Computed values

Crystal	Case	Method	Remark	Result
adsorbate-free β-Si3N4(0001)	C atom (in CH3; bonded to 3 H, and to Si of the surface; one of 3 alike) of reacted GaMe3 (split into Ga (on N) and 3 × CH3 (on Si)), surface coverage 0.67 nm⁻²	r2SCAN ΔSCF on r2SCAN+rVV10 geometries	not checked against measurements; the surface is metastable, as it has a lower form; other products may be lower	ΔE_B(C 1s) relative to gas-phase TMGa (C bound to 3 H and Ga) -0.15 eV; initial-state part of the C 1s shift (relative to C bonded to 3 H and Ga in gaseous GaMe3) 0.91 eV; final-state (screening) part of the C 1s shift (relative to C bonded to 3 H and Ga in gaseous GaMe3) -1.06 eV
dissociation of adsorbed AlHI2 into adsorbed AlHI and I on Mo(110)	-	r2SCAN+rVV10//rev-vdW-DF2	the same calculation in rev-vdW-DF2 missed its lab check	TS energy vs. gas-phase reactant -4.36 eV
gaseous GeF4(NCMe)	name: (acetonitrile)tetrafluorogermanium	ωB97X-D3(BJ)	-	zero point energy (ZPE) 1.562 eV
hydroxylated monoclinic HfO2(-111) surface (2.3 terminal OH/nm², 2.3 bridging OH/nm²)	C atom (bonded to 2 C and Si) of intact adsorbed SiPh(OMe)3, surface coverage 0.76 nm⁻²	r2SCAN ΔSCF on r2SCAN+rVV10 geometries	its lab check passed, but had no case like this	C 1s BE (vs. E_vac of the adsorbate-free surface, one-point calibration to experiment) 288.73 eV
diamond cubic elemental silicon	tellurium at a substitutional site, charge +1, spin 1/2, about Td symmetry, nucleus: Si with 4 Si at 2.36 Å, 4.49 Å from the atom with the most spin, mean of 6 alike	PBEsol on HSE06 geometries	probably depends on the cell's size; sensitive to the k-mesh	Voronoi spin population of the atom 0.002 electrons
amorphous gallium zinc oxide with an atomic Ga:Zn ratio of 5:1	Ga atom (bonded to 5 O at 1.84 to 2.22 Å), quenched sample no. 1, free of defects	LAK on r2SCAN geometries	such values missed their lab check; a learned potential made the glass	NQCC C_Q for Ga-71 25.9 MHz
gaseous WFCl2⁻	quintet, anion of: dichlorofluorotungsten	PBE0-D3(BJ)//ωB97X-D3(BJ)	the singlet is spin-contaminated, so the true gap may differ much; a ground state's spin is unsure	electronic energy of the S = 0 state relative to the S = 2 state 0.56 eV
interstitial Mo atom in organosilicate glass (SiCOH) with a single methyl group per Si	total charge +2, E_F halfway between the band edges, sample mean over cells with the metal at each cell's lowest-energy site	HSE06 on r2SCAN geometries	not checked against measurements; the glass is a bond-switching model	solution energy relative to an isolated Mo atom 0.10 eV
Hf0.5Zr0.5O2 (Pca2₁)	ε_biax = +2%, (001) film, one Hf16Zr16O64 SQS, monodomain, axes: 1 long, 3 along P (P = 0 in fluorite)	r2SCAN+rVV10	not checked against measurements	elastic tensor component C11 271 GPa; elastic tensor component C22 377 GPa; elastic tensor component C33 357 GPa; elastic tensor component C23 110 GPa; elastic tensor component C13 73 GPa; elastic tensor component C12 83 GPa
an intermediate of the gas-phase silylation Ir(EtCp)(cod) + SiH4 → Ir(SiH3)(cod) + EtCpH	singlet, whose only reacting bonds are the old Ir-C and the new Ir-Si; EtCpH: 1-ethylcyclopentadiene, cod: 1,5-cyclooctadiene	r2SCAN-D4//ωB97X-D3(BJ)	not checked against measurements	enthalpy minus the summed enthalpies of the isolated reactants, all at 298 K 22.4 kJ/mol
N at the (11-24)[1-100] symmetric tilt grain boundary in hcp Ru	interstitial, 3.1 solute atoms per nm²	r2SCAN + Landauer transport	this method missed its lab check on pure metals' clean boundaries; may not be converged	ΔRA relative to the clean boundary -0.14 fΩ m²; resistance–area product (RA) 0.602 fΩ m²; mean electron reflectance 51.5 %; G/A (Landauer) 0.8548 ×10¹⁵ S/m²
sinoite (disilicon dinitride oxide)	oxygen-on-nitrogen antisite defect adjacent to a silicon vacancy, 0 charge state, S = 1/2, symmetry close to C1	PBEsol on HSE06 geometries	-	sum of N atomic spin populations 0.86 electrons; sum of O atomic spin populations 0.08 electrons; sum of Si atomic spin populations 0.06 electrons
O interstitial in amorphous InGaZnO4	site with a peroxide local minimum at q = 0, O–cation distances 2.16 Å (In) and 2.40 Å (In) at one end, 1.86 Å (Ga) and 2.24 Å (In) at the other, E_F = E_VBM + E_g, w.r.t. ½O2	DD-PBE0	a learned potential made the glass; not checked against measurements, and a related check on crystals missed; a single hole may be bound too weakly; one site in one model	E_f (q = -1) -0.30 eV
RuCl2(CO)* → RuCl(CO)* + Cl* on the Al-terminated RuAl(100) surface	-	harmonic transition-state theory on rev-vdW-DF2	this method missed its lab check on barriers	log10 of the forward rate constant in s⁻¹ at 200 °C 11.2; log10 of the forward rate constant in s⁻¹ at 300 °C 11.5; log10 of the forward rate constant in s⁻¹ at 400 °C 11.7; log10 of the reverse rate coefficient in s⁻¹ per surface site at 300 °C, for unit coverages of the reacting species 8.5
amorphous gallium zinc oxide with an atomic Ga:Zn ratio of 1:2	Zn atom (bonded to 4 O; 3.27 Å from the defect) at interstitial H (charge +1; as a hydroxyl; nearest metals Zn at 2.5 Å, Zn at 2.5 Å, Zn at 2.7 Å, Zn at 2.9 Å and Zn at 3.2 Å)	r²SCAN	not checked against measurements; a learned potential made the glass; includes a lasting rearrangement of the glass; without the cell's charged background, about 0.2 eV higher per unit of positive charge; with the core hole its sign may differ	Zn 1s BE shift (initial state only) vs. mean Zn BE of the defect-free film 0.14 eV; initial-state contribution to the Zn 1s binding energy shift, referenced to the same atom with no defect present 0.17 eV
uncovered (0001) face of cobalt	N atom (in C6H15NSi; bonded to 2 C and Si) of reacted SiH3(NiPr2) (split into C6H15NSi (on Co) and 2 × H (on Co)), surface coverage 1.19 nm⁻²	r2SCAN ΔSCF on r2SCAN+rVV10 geometries	not checked against measurements; other products may be lower	initial-state part of the N 1s shift (relative to N bonded to 2 C and Si in gaseous SiH3(NiPr2), after adding the adsorbate-free surface's work function) 1.87 eV